DFT results

Q: What does HSE give for C11H13NO3S (space group P-1)?
A: The calculated energy band gap is 3.59 eV.

Q: What does r²SCAN give for GaPtYCa (space group Amm2)?
A: The energy width ΔE of the hyperbolic window is 0.00 eV and the mean imaginary dielectric constant ε₂ due to interband transitions at wavelengths of 800 to 2500 nm is 42.